Relaxed structures from a DFT study of the etch step (*O)3Si(OSi(CH3)3) + HF(g) + H2O(g) → (*O)3SiF + H2O(g) + Si(CH3)3(OH)(g) (HF replacing OSi(CH3)3, with H2O as the proton's relay) on amorphous SiO2 with 2.1 OSiMe3 and 2.1 OH per nm²

They can include metastable forms, forms that only their symmetry keeps from distorting, and reference structures, such as a clean host or a free molecule. Many lattices were held, and may come from another functional. Learned potentials proposed many of the starting structures, and made any amorphous part.

A slab (9 C, 1 F, 39 H, 61 O and 32 Si atoms), relaxed in r2SCAN+rVV10 with the first 34 atoms held:
142
Lattice="12.0481 0 0 -0.1842 12.0409 0 0 0 30" pbc="T T F"
H 6.495 8.504 6
H 1.397 2.37 6.221
H 5.891 4.253 6.189
H 11.44 11.547 6.235
O 0.269 11.591 6.618
O 0.771 2.226 6.933
O 8.161 3.645 7.092
H 10.633 4.226 7.212
Si 6.606 3.958 7.436
Si 6.571 8.685 7.449
Si 0.771 0.764 7.654
O 7.192 10.182 7.744
H 2.94 4.14 7.884
Si 9.444 3.98 8.027
O 5.941 2.668 8.148
O 7.549 7.546 8.092
O 5.076 8.57 8.086
O 2.237 0.405 8.21
O 6.488 5.182 8.481
O 9.145 0.083 8.704
O 11.695 0.874 8.784
O 9.067 5.368 8.81
O 3.884 10.753 8.875
O 9.703 2.679 8.951
Si 7.654 6.183 8.968
Si 7.948 10.878 9.001
Si 3.326 0.06 9.346
Si 10.2 1.178 9.301
Si 4.285 9.267 9.312
O 8.806 9.659 9.647
O 2.968 8.441 9.835
O 6.863 11.426 10.101
O 5.329 9.28 10.562
O 2.308 11.819 10.685
Si 2.994 4.294 9.341
O 2.958 5.889 9.497
O 4.474 1.167 9.666
Si 5.367 2.524 9.678
O 4.377 3.755 9.986
O 1.795 3.583 10.177
O 7.348 6.428 10.544
Si 2.836 7.031 10.603
O 6.521 2.647 10.841
O 10.351 1.078 10.895
Si 9.215 9.476 11.204
O 1.415 6.821 11.367
O 10.718 9.993 11.405
O 11.745 3.248 11.628
O 4.139 7.033 11.585
Si 1.314 3.314 11.708
O 9.024 7.975 11.735
Si 7.117 11.489 11.697
O 9.069 3.155 11.787
Si 10.467 2.318 11.939
Si 4.971 8.403 11.912
O 7.951 0.865 12.035
Si 7.624 2.443 12.027
Si 7.678 7.089 11.983
Si 2.032 0.303 12.138
O 8.216 10.384 12.104
O 2.001 1.93 12.241
O 0.344 11.824 12.341
O 6.423 8.015 12.482
O 1.725 4.581 12.667
Si 11.509 10.537 12.698
O 5.863 11.305 12.704
Si 1.193 6.115 12.824
O 3.971 9.259 12.853
O 0.431 9.312 13.11
O 7.958 6.079 13.2
O 2.787 11.647 13.266
O 10.75 1.649 13.373
O 11.741 6.12 13.468
O 7.21 2.745 13.573
O 1.979 7.153 13.823
O 10.444 11.051 13.835
Si 3.384 10.296 13.947
Si 1.194 8.512 14.297
H 7.996 10.381 14.343
Si 10.333 0.516 14.424
Si 5.955 11.275 14.35
F 9.95 3.93 14.574
O 8.771 0.761 14.744
H 10.872 3.599 14.746
Si 8.162 6.459 14.794
O 7.159 10.28 14.815
O 6.235 0.731 14.919
Si 7.484 1.762 14.858
Si 11.253 6.658 14.947
O 9.7 7.005 14.928
O 2.281 9.549 14.881
O 4.584 10.687 14.94
O 0.19 3.194 15.105
H 7.124 8.496 15.072
O 7.131 7.562 15.334
O 0.024 8.047 15.309
H 0.07 2.342 15.561
H 8.422 4.418 15.6
O 11.21 0.683 15.778
H 0.331 3.885 15.77
O 7.886 5.206 15.757
H 4.532 3.203 16.036
O 11.711 5.648 16.134
O 7.569 2.569 16.233
H 10.165 9.702 16.29
H 5.308 4.756 16.396
H 8.791 10.729 16.732
C 5.024 3.789 16.82
H 2.642 5.878 16.75
H 1.011 10.655 16.941
C 9.799 10.423 17.027
H 2.167 7.548 17.08
Si 10.929 11.883 17.235
C 2.091 6.52 17.445
Si 6.517 2.909 17.49
H 5.461 0.66 17.571
H 4.291 3.963 17.615
Si 0.327 5.969 17.642
H 1.477 0.196 17.673
C 0.615 11.376 17.661
H 11.431 8.212 18.003
H 9.703 9.896 17.982
H 9.55 1.552 18.051
H 0.9 3.579 18.071
C 6.036 1.282 18.264
H 7.766 4.885 18.262
H 2.611 6.477 18.408
C 10.397 1.014 18.489
H 11.266 3.95 18.493
C 0.242 4.332 18.522
H 10.286 6.966 18.519
C 11.343 7.247 18.507
H 6.92 0.713 18.571
C 7.459 3.939 18.715
H 0.653 10.914 18.652
H 11.127 1.752 18.832
H 8.352 3.414 19.069
H 5.423 1.444 19.157
H 10.034 0.472 19.368
H 11.67 7.377 19.543
H 6.84 4.158 19.59
H 0.535 4.429 19.571

A slab (9 C, 1 F, 39 H, 61 O and 32 Si atoms), relaxed in r2SCAN+rVV10 with the first 34 atoms held:
142
Lattice="12.0481 0 0 -0.1842 12.0409 0 0 0 30" pbc="T T F"
H 6.495 8.504 6
H 1.397 2.37 6.221
H 5.891 4.253 6.189
H 11.44 11.547 6.235
O 0.269 11.591 6.618
O 0.771 2.226 6.933
O 8.161 3.645 7.092
H 10.633 4.226 7.212
Si 6.606 3.958 7.436
Si 6.571 8.685 7.449
Si 0.771 0.764 7.654
O 7.192 10.182 7.744
H 2.94 4.14 7.884
Si 9.444 3.98 8.027
O 5.941 2.668 8.148
O 7.549 7.546 8.092
O 5.076 8.57 8.086
O 2.237 0.405 8.21
O 6.488 5.182 8.481
O 9.145 0.083 8.704
O 11.695 0.874 8.784
O 9.067 5.368 8.81
O 3.884 10.753 8.875
O 9.703 2.679 8.951
Si 7.654 6.183 8.968
Si 7.948 10.878 9.001
Si 3.326 0.06 9.346
Si 10.2 1.178 9.301
Si 4.285 9.267 9.312
O 8.806 9.659 9.647
O 2.968 8.441 9.835
O 6.863 11.426 10.101
O 5.329 9.28 10.562
O 2.308 11.819 10.685
Si 3.018 4.293 9.326
O 3.041 5.891 9.427
O 4.478 1.16 9.664
Si 5.369 2.515 9.675
O 4.382 3.741 9.995
O 1.805 3.596 10.157
O 7.354 6.417 10.549
Si 2.874 7.008 10.551
O 6.526 2.633 10.831
O 10.341 1.088 10.906
O 1.434 6.757 11.242
Si 9.199 9.474 11.209
O 10.689 10.018 11.421
O 11.749 3.239 11.605
O 4.159 7.01 11.553
Si 1.323 3.303 11.679
O 9.02 7.971 11.729
Si 7.095 11.483 11.7
O 9.052 3.164 11.797
Si 10.456 2.34 11.936
Si 4.967 8.388 11.906
Si 7.611 2.436 12.027
Si 7.679 7.082 11.991
Si 2.01 0.277 12.14
O 7.939 0.856 12.052
O 8.182 10.367 12.108
O 1.986 1.911 12.227
O 0.315 11.82 12.345
O 6.419 8.008 12.478
O 1.713 4.56 12.652
Si 1.188 6.115 12.715
Si 11.458 10.55 12.731
O 5.827 11.305 12.692
O 3.954 9.226 12.847
O 7.969 6.095 13.223
O 11.721 6.186 13.244
O 0.301 9.306 13.217
O 2.73 11.586 13.274
O 10.716 1.775 13.435
O 7.172 2.752 13.564
O 1.981 7.144 13.702
O 10.379 11.138 13.821
Si 3.313 10.22 13.953
Si 1.096 8.393 14.31
H 7.937 10.386 14.315
Si 5.886 11.262 14.339
Si 10.284 0.582 14.44
H 11.958 3.161 14.566
F 10.39 4.787 14.633
O 8.721 0.812 14.759
Si 11.121 6.317 14.796
Si 8.162 6.5 14.82
O 7.114 10.304 14.819
O 6.163 0.726 14.903
Si 7.401 1.766 14.854
O 2.211 9.451 14.869
O 4.522 10.655 14.931
O 9.686 7.074 14.995
H 7.106 8.525 15.092
O 7.093 7.586 15.332
O 0.002 7.737 15.28
O 0.418 3.127 15.393
H 8.289 4.413 15.61
O 11.157 0.727 15.796
H 0.063 2.315 15.804
O 7.836 5.243 15.775
H 0.078 4.462 15.919
O -0.003 5.488 16.087
H 2.942 6.284 16.142
O 7.478 2.599 16.214
H 4.412 3.245 16.16
H 10.337 9.665 16.297
H 5.264 4.776 16.446
H 8.902 10.61 16.726
H 2.467 7.846 16.817
C 4.967 3.828 16.903
H 1.121 10.849 16.857
C 2.511 6.774 17.019
C 9.927 10.369 17.029
Si 10.96 11.896 17.238
H 5.365 0.683 17.545
Si 6.462 2.911 17.511
Si 0.869 6.05 17.471
C 0.688 11.51 17.616
H 1.482 0.377 17.652
H 4.284 4.044 17.732
H 1.709 3.743 17.815
H 3.212 6.623 17.847
H 11.69 8.146 17.856
H 9.856 9.838 17.985
C 5.98 1.263 18.239
H 9.384 1.29 18.177
H 7.754 4.852 18.291
C 1.116 4.454 18.399
C 11.807 7.206 18.397
H 6.861 0.661 18.486
C 10.388 0.996 18.498
H 10.813 6.772 18.548
H 10.979 1.909 18.62
H 0.783 11.01 18.585
C 7.442 3.904 18.734
H 0.162 3.983 18.654
H 8.334 3.362 19.064
H 5.408 1.398 19.163
H 1.653 4.641 19.334
H 0.183 7.423 19.382
H 10.304 0.52 19.48
H 6.84 4.118 19.623

A slab (9 C, 1 F, 39 H, 61 O and 32 Si atoms), relaxed in r2SCAN+rVV10 with the first 34 atoms held:
142
Lattice="12.0481 0 0 -0.1842 12.0409 0 0 0 30" pbc="T T F"
H 6.495 8.504 6
H 1.397 2.37 6.221
H 5.891 4.253 6.189
H 11.44 11.547 6.235
O 0.269 11.591 6.618
O 0.771 2.226 6.933
O 8.161 3.645 7.092
H 10.633 4.226 7.212
Si 6.606 3.958 7.436
Si 6.571 8.685 7.449
Si 0.771 0.764 7.654
O 7.192 10.182 7.744
H 2.94 4.14 7.884
Si 9.444 3.98 8.027
O 5.941 2.668 8.148
O 7.549 7.546 8.092
O 5.076 8.57 8.086
O 2.237 0.405 8.21
O 6.488 5.182 8.481
O 9.145 0.083 8.704
O 11.695 0.874 8.784
O 9.067 5.368 8.81
O 3.884 10.753 8.875
O 9.703 2.679 8.951
Si 7.654 6.183 8.968
Si 7.948 10.878 9.001
Si 3.326 0.06 9.346
Si 10.2 1.178 9.301
Si 4.285 9.267 9.312
O 8.806 9.659 9.647
O 2.968 8.441 9.835
O 6.863 11.426 10.101
O 5.329 9.28 10.562
O 2.308 11.819 10.685
Si 3.032 4.3 9.322
O 3.057 5.898 9.413
O 4.473 1.163 9.663
Si 5.372 2.513 9.675
O 4.393 3.747 9.994
O 1.822 3.608 10.159
O 7.351 6.418 10.548
Si 2.883 7.004 10.548
O 6.52 2.619 10.834
O 10.329 1.09 10.903
O 1.448 6.718 11.239
Si 9.198 9.477 11.211
O 11.738 3.252 11.539
O 10.68 10.03 11.452
O 4.166 7.008 11.551
Si 1.304 3.3 11.661
O 9.023 7.971 11.723
Si 7.093 11.48 11.702
O 9.034 3.174 11.774
Si 10.446 2.362 11.91
Si 4.971 8.388 11.906
Si 7.605 2.435 12.033
Si 7.684 7.082 11.988
Si 2.005 0.268 12.142
O 7.929 0.853 12.078
O 8.179 10.366 12.109
O 1.96 1.91 12.239
O 0.313 11.814 12.358
O 6.422 8.004 12.481
O 1.694 4.53 12.682
Si 1.185 6.103 12.719
O 5.823 11.278 12.684
O 3.949 9.219 12.844
Si 11.437 10.566 12.77
O 7.984 6.092 13.214
O 11.717 6.168 13.242
O 0.266 9.315 13.266
O 2.732 11.584 13.275
O 10.715 1.808 13.396
O 7.17 2.768 13.567
O 1.972 7.145 13.696
O 10.371 11.188 13.857
Si 3.317 10.214 13.955
Si 1.089 8.389 14.329
H 7.964 10.399 14.341
Si 5.898 11.248 14.332
Si 10.299 0.657 14.441
H 1.274 3.178 14.612
F 10.429 4.754 14.688
O 8.75 0.893 14.825
Si 11.147 6.282 14.805
Si 8.189 6.483 14.813
O 7.131 10.301 14.823
O 6.176 0.717 14.868
Si 7.385 1.79 14.869
O 2.216 9.444 14.871
O 4.533 10.642 14.925
O 9.713 7.047 14.994
H 7.112 8.493 15.091
O 7.109 7.555 15.333
O 0.012 7.71 15.3
H 0.257 2.356 15.465
O 0.88 3.111 15.492
H 8.457 4.442 15.621
O 11.247 0.883 15.734
H 4.401 3.54 15.682
H 0.283 4.45 15.84
O 7.889 5.206 15.751
H 5.318 5.023 16.025
O 0.113 5.449 16.045
O 7.355 2.608 16.237
H 2.89 6.626 16.393
C 4.893 4.12 16.47
H 10.878 9.902 16.535
H 9.28 10.592 16.842
H 2.155 8.054 17.13
H 4.12 4.421 17.186
C 10.316 10.569 17.197
H 1.376 11.612 17.187
Si 11.233 0.233 17.284
H 4.885 1.001 17.286
Si 6.194 3.112 17.334
C 2.339 6.987 17.267
Si 0.781 6.021 17.537
C 0.959 0.225 17.828
H 1.391 1.229 17.777
H 11.133 7.795 17.761
H 9.14 1.352 17.934
H 1.914 3.842 17.919
C 5.409 1.579 18.053
H 2.999 6.87 18.133
H 10.303 10.115 18.194
C 10.166 1.355 18.316
H 10.52 2.39 18.283
H 7.528 4.968 18.25
C 1.159 4.438 18.439
C 11.473 6.959 18.376
H 6.152 0.923 18.518
H 0.267 3.817 18.563
H 10.613 6.313 18.581
C 7.085 4.057 18.66
H 4.679 1.85 18.824
H 0.878 11.909 18.857
H 7.882 3.448 19.1
H 11.824 7.361 19.332
H 10.141 1.041 19.364
H 1.541 4.667 19.439
H 6.4 4.337 19.466

A slab (9 C, 1 F, 39 H, 61 O and 32 Si atoms), relaxed in r2SCAN+rVV10 with the first 34 atoms held:
142
Lattice="12.0481 0 0 -0.1842 12.0409 0 0 0 30" pbc="T T F"
H 6.495 8.504 6
H 1.397 2.37 6.221
H 5.891 4.253 6.189
H 11.44 11.547 6.235
O 0.269 11.591 6.618
O 0.771 2.226 6.933
O 8.161 3.645 7.092
H 10.633 4.226 7.212
Si 6.606 3.958 7.436
Si 6.571 8.685 7.449
Si 0.771 0.764 7.654
O 7.192 10.182 7.744
H 2.94 4.14 7.884
Si 9.444 3.98 8.027
O 5.941 2.668 8.148
O 7.549 7.546 8.092
O 5.076 8.57 8.086
O 2.237 0.405 8.21
O 6.488 5.182 8.481
O 9.145 0.083 8.704
O 11.695 0.874 8.784
O 9.067 5.368 8.81
O 3.884 10.753 8.875
O 9.703 2.679 8.951
Si 7.654 6.183 8.968
Si 7.948 10.878 9.001
Si 3.326 0.06 9.346
Si 10.2 1.178 9.301
Si 4.285 9.267 9.312
O 8.806 9.659 9.647
O 2.968 8.441 9.835
O 6.863 11.426 10.101
O 5.329 9.28 10.562
O 2.308 11.819 10.685
Si 3.033 4.303 9.326
O 3.051 5.9 9.438
O 4.47 1.163 9.66
Si 5.367 2.51 9.666
O 4.395 3.747 9.993
O 1.822 3.612 10.157
O 7.313 6.435 10.529
Si 2.864 7.013 10.564
O 6.535 2.598 10.801
O 10.343 1.095 10.905
Si 9.196 9.471 11.216
O 1.419 6.741 11.25
O 11.735 3.279 11.521
O 10.669 10.024 11.512
O 4.14 7.026 11.579
O 9.037 3.181 11.749
Si 1.302 3.319 11.662
O 9.007 7.958 11.715
Si 7.102 11.483 11.703
Si 10.452 2.378 11.902
Si 4.966 8.4 11.914
Si 7.613 2.429 12
Si 7.661 7.077 11.966
Si 2.004 0.286 12.141
O 7.957 0.85 12.079
O 8.167 10.349 12.107
O 1.959 1.926 12.225
O 0.315 11.826 12.377
O 6.411 7.993 12.502
O 1.69 4.561 12.669
Si 1.176 6.121 12.737
O 5.844 11.287 12.698
Si 11.391 10.629 12.827
O 3.965 9.254 12.85
O 7.951 6.008 13.125
O 11.703 6.146 13.309
O 2.751 11.621 13.272
O 10.719 1.879 13.404
O 0.199 9.383 13.399
O 7.126 2.783 13.502
O 1.94 7.215 13.674
O 10.306 11.299 13.865
Si 3.362 10.271 13.957
H 7.978 10.281 14.346
Si 5.955 11.239 14.346
H 4.388 3.373 14.424
Si 1.144 8.471 14.361
Si 10.306 0.773 14.502
H 5.338 4.86 14.55
Si 8.278 6.288 14.713
H 1.777 3.104 14.764
Si 11.208 6.576 14.816
O 9.699 7.1 14.76
O 7.142 10.239 14.83
O 6.253 0.703 14.881
O 8.785 1.125 14.947
Si 7.347 1.885 14.858
O 2.274 9.497 14.886
O 4.568 10.68 14.936
C 4.693 4.174 15.108
H 7.01 8.106 15.191
H 3.802 4.731 15.419
O 7.121 7.171 15.412
O 0.112 7.773 15.399
H 0.65 2.395 15.54
O 8.565 4.924 15.486
O 11.308 0.922 15.747
O 1.467 2.905 15.655
F 11.35 5.305 15.729
H 7.923 4.251 15.772
O 7.034 2.844 16.115
H 1.624 4.563 16.489
H 10.59 9.941 16.51
Si 5.536 3.497 16.62
H 4.356 1.324 16.718
O 1.989 5.433 16.734
H 1.377 11.087 16.667
H 9.191 10.909 17.002
Si 11.483 0.17 17.242
C 10.237 10.681 17.236
H 1.844 0.677 17.289
C 4.545 2.146 17.413
H 6.553 5.636 17.363
C 1.052 11.816 17.416
H 2.444 8.29 17.589
H 3.575 2.549 17.721
C 5.979 4.831 17.828
H 11.634 7.27 17.909
H 5.061 5.275 18.224
Si 1.716 6.026 18.249
H 3.816 7.36 18.191
H 10.251 10.201 18.219
H 5.044 1.741 18.299
H 9.863 1.666 18.358
H 11.5 2.327 18.435
H 11.31 5.601 18.391
C 2.755 7.569 18.352
H 1.276 11.395 18.401
C 10.915 1.404 18.507
C -0.077 6.456 18.558
H 6.553 4.434 18.67
H 2.652 8.056 19.327
H 1.633 3.841 19.415
H 11.024 1.016 19.524
H 3.274 4.488 19.466
C 2.217 4.761 19.534
H 11.838 6.781 19.595
H 2.034 5.131 20.548

A slab (9 C, 1 F, 39 H, 61 O and 32 Si atoms), relaxed in r2SCAN+rVV10 with the first 34 atoms held:
142
Lattice="12.0481 0 0 -0.1842 12.0409 0 0 0 30" pbc="T T F"
H 6.495 8.504 6
H 1.397 2.37 6.221
H 5.891 4.253 6.189
H 11.44 11.547 6.235
O 0.269 11.591 6.618
O 0.771 2.226 6.933
O 8.161 3.645 7.092
H 10.633 4.226 7.212
Si 6.606 3.958 7.436
Si 6.571 8.685 7.449
Si 0.771 0.764 7.654
O 7.192 10.182 7.744
H 2.94 4.14 7.884
Si 9.444 3.98 8.027
O 5.941 2.668 8.148
O 7.549 7.546 8.092
O 5.076 8.57 8.086
O 2.237 0.405 8.21
O 6.488 5.182 8.481
O 9.145 0.083 8.704
O 11.695 0.874 8.784
O 9.067 5.368 8.81
O 3.884 10.753 8.875
O 9.703 2.679 8.951
Si 7.654 6.183 8.968
Si 7.948 10.878 9.001
Si 3.326 0.06 9.346
Si 10.2 1.178 9.301
Si 4.285 9.267 9.312
O 8.806 9.659 9.647
O 2.968 8.441 9.835
O 6.863 11.426 10.101
O 5.329 9.28 10.562
O 2.308 11.819 10.685
Si 3.034 4.308 9.324
O 3.055 5.905 9.435
O 4.471 1.163 9.66
Si 5.369 2.512 9.671
O 4.393 3.747 9.993
O 1.817 3.627 10.154
O 7.315 6.434 10.529
Si 2.865 7.013 10.566
O 6.526 2.604 10.82
O 10.337 1.093 10.904
Si 9.2 9.472 11.214
O 1.422 6.729 11.256
O 11.727 3.278 11.514
O 10.679 10.017 11.496
O 4.141 7.027 11.579
Si 1.294 3.317 11.654
O 9.01 7.96 11.712
Si 7.106 11.483 11.704
O 9.032 3.179 11.763
Si 10.448 2.374 11.901
Si 4.966 8.401 11.914
Si 7.608 2.43 12.02
Si 7.661 7.082 11.964
Si 2.008 0.288 12.14
O 7.953 0.852 12.081
O 8.177 10.354 12.106
O 1.954 1.927 12.208
O 0.321 11.821 12.371
O 6.414 8.002 12.496
O 1.675 4.55 12.68
Si 1.172 6.116 12.745
O 5.852 11.289 12.706
O 3.964 9.258 12.847
Si 11.411 10.61 12.809
O 7.949 6.022 13.132
O 11.701 6.143 13.325
O 2.757 11.625 13.27
O 10.729 1.863 13.396
O 0.227 9.364 13.363
O 7.14 2.77 13.537
O 1.946 7.205 13.678
O 10.334 11.265 13.861
Si 3.364 10.275 13.955
Si 1.155 8.467 14.355
H 7.987 10.281 14.357
Si 5.962 11.231 14.354
Si 10.335 0.741 14.486
H 1.57 3.33 14.588
Si 8.257 6.333 14.719
Si 11.2 6.593 14.826
O 9.693 7.122 14.764
O 7.146 10.222 14.83
O 6.273 0.685 14.915
O 8.806 1.058 14.921
Si 7.383 1.85 14.875
O 2.276 9.5 14.883
O 4.572 10.675 14.937
H 7.018 8.18 15.167
H 0.611 2.466 15.431
O 7.11 7.243 15.391
O 0.109 7.793 15.393
O 1.426 2.989 15.479
O 8.515 4.978 15.518
O 11.344 0.914 15.72
H 7.857 4.297 15.733
F 11.329 5.338 15.763
O 7.164 2.795 16.154
H 4.013 2.704 16.276
H 1.706 4.591 16.371
O 2.073 5.468 16.582
H 10.717 9.968 16.592
H 1.485 11.148 16.634
H 4.569 1.162 16.946
H 5.509 5.316 17.003
H 1.944 0.778 17.144
C 4.502 2.237 17.136
H 9.326 10.912 17.148
Si 11.596 0.225 17.229
C 10.389 10.714 17.324
H 2.696 8.302 17.433
C 1.178 11.915 17.351
Si 6.161 2.978 17.502
C 6.071 4.807 17.793
H 7.067 5.257 17.836
H 11.846 7.376 17.905
H 3.839 2.384 17.996
H 4.051 7.3 17.955
Si 1.907 6.06 18.11
C 3.011 7.559 18.173
H 9.984 1.731 18.323
H 11.603 2.437 18.312
H 10.474 10.254 18.314
H 1.448 11.557 18.349
H 11.506 5.717 18.412
C 11.046 1.506 18.456
C 0.153 6.554 18.533
H 7.197 1.056 18.674
H 5.572 5.02 18.743
C 6.99 2.103 18.916
H 7.934 2.583 19.191
H 3.453 4.445 19.216
H 2.98 8.038 19.156
H 1.78 3.886 19.298
C 2.422 4.771 19.367
H 11.195 1.178 19.489
H 0.1 6.882 19.577
H 6.344 2.113 19.8
H 2.336 5.156 20.389

A slab (9 C, 1 F, 39 H, 61 O and 32 Si atoms), relaxed in r2SCAN+rVV10 with the first 34 atoms held:
142
Lattice="12.0481 0 0 -0.1842 12.0409 0 0 0 30" pbc="T T F"
H 6.495 8.504 6
H 1.397 2.37 6.221
H 5.891 4.253 6.189
H 11.44 11.547 6.235
O 0.269 11.591 6.618
O 0.771 2.226 6.933
O 8.161 3.645 7.092
H 10.633 4.226 7.212
Si 6.606 3.958 7.436
Si 6.571 8.685 7.449
Si 0.771 0.764 7.654
O 7.192 10.182 7.744
H 2.94 4.14 7.884
Si 9.444 3.98 8.027
O 5.941 2.668 8.148
O 7.549 7.546 8.092
O 5.076 8.57 8.086
O 2.237 0.405 8.21
O 6.488 5.182 8.481
O 9.145 0.083 8.704
O 11.695 0.874 8.784
O 9.067 5.368 8.81
O 3.884 10.753 8.875
O 9.703 2.679 8.951
Si 7.654 6.183 8.968
Si 7.948 10.878 9.001
Si 3.326 0.06 9.346
Si 10.2 1.178 9.301
Si 4.285 9.267 9.312
O 8.806 9.659 9.647
O 2.968 8.441 9.835
O 6.863 11.426 10.101
O 5.329 9.28 10.562
O 2.308 11.819 10.685
Si 3.024 4.3 9.325
O 3.031 5.898 9.431
O 4.474 1.163 9.658
Si 5.364 2.514 9.663
O 4.386 3.746 9.994
O 1.811 3.611 10.156
O 7.331 6.428 10.532
Si 2.863 7.011 10.56
O 6.548 2.62 10.777
O 10.347 1.098 10.909
Si 9.208 9.489 11.219
O 1.418 6.736 11.26
O 10.674 10.053 11.53
O 11.75 3.264 11.563
O 4.153 7.01 11.557
Si 1.318 3.296 11.667
O 9.026 7.971 11.71
Si 7.099 11.487 11.702
O 9.049 3.176 11.777
Si 10.462 2.361 11.932
Si 4.979 8.383 11.906
Si 7.609 2.443 11.988
Si 7.684 7.084 11.96
O 7.937 0.862 12.071
O 8.174 10.362 12.108
Si 2.033 0.272 12.158
O 1.993 1.916 12.218
O 0.346 11.812 12.416
O 6.429 7.989 12.488
O 1.731 4.553 12.667
Si 1.187 6.111 12.744
O 5.845 11.279 12.698
O 3.991 9.201 12.874
Si 11.399 10.635 12.859
O 7.977 6.029 13.136
O 2.835 11.572 13.203
O 10.723 1.862 13.438
O 11.739 6.064 13.377
O 0.173 9.356 13.418
O 7.073 2.814 13.472
O 1.95 7.206 13.68
O 10.319 11.302 13.906
Si 3.388 10.249 13.953
Si 5.949 11.256 14.346
Si 1.149 8.471 14.369
H 8.013 10.387 14.359
Si 10.265 0.773 14.539
H 1.739 3.718 14.515
H 4.42 3.751 14.632
Si 8.294 6.362 14.712
Si 7.291 1.897 14.815
O 9.748 7.106 14.764
O 7.178 10.31 14.841
O 6.177 0.735 14.856
O 8.707 1.115 14.862
Si 11.244 6.53 14.881
O 2.286 9.492 14.875
O 4.593 10.641 14.944
H 5.239 5.24 15.142
H 7.077 8.239 15.138
F 1.829 0.874 15.262
H 1.563 1.802 15.313
O 1.377 3.333 15.326
O 7.166 7.306 15.38
O 0.168 7.737 15.427
H 0.521 3.779 15.456
C 4.663 4.378 15.497
O 8.491 5.021 15.559
H 7.85 4.303 15.699
O 11.085 0.943 15.895
H 3.721 4.753 15.91
O 11.383 5.285 15.898
O 7.022 2.862 16.081
H 11.09 9.908 16.444
H 0.686 10.586 16.482
H 4.151 1.392 16.585
Si 5.583 3.413 16.794
C 11.789 10.515 17.027
H 10.266 2.965 17.257
Si 11.315 0.174 17.356
C 4.602 1.962 17.402
Si 11.153 5.241 17.568
H 8.781 11.493 17.621
H 9.352 6.947 17.695
H 1.452 1.206 17.753
H 6.739 5.344 17.82
H 9.027 4.045 17.888
H 1.334 4.202 17.884
H 10.947 7.701 17.871
H 5.221 1.28 17.993
H 3.789 2.317 18.045
C 10.082 3.778 17.963
H 1.415 5.962 18.03
H -0.062 9.983 17.963
C 10.349 6.823 18.128
C 9.656 0.073 18.203
C 6.128 4.513 18.186
C 0.519 1.149 18.321
H 9.196 1.057 18.326
C 0.816 5.08 18.281
H 0.192 2.163 18.552
H 5.256 4.941 18.689
H 6.706 3.961 18.933
H 10.273 3.402 18.973
H 10.236 6.805 19.217
H 9.566 11.658 19.194
H 0.738 0.645 19.268
H 0.789 4.992 19.372
